DFT results

Formula	Space group	Case	Method	Result
monoclinic YAl₇N₈ (yttrium aluminum nitride)	Cm, No. 8	Al-site vacancy, site 4b at 0.35 0.25 0.18	DFT-HSE06	(+1/0) donor level above the valence band 1.33 eV; (+1/0) donor level below the conduction band 3.20 eV; (0/−1) acceptor level above the valence band 1.47 eV; (0/−1) acceptor level below the conduction band 3.06 eV; (−1/−3) transition level above the valence band 2.32 eV; (−1/−3) transition level below the conduction band 2.21 eV
orthorhombic Mn₂CoGe (manganese cobalt germanide)	Imm2, No. 44	(001) slab, terminated by MnCo over MnGe	DFT-r2SCAN	work function φ 4.03 eV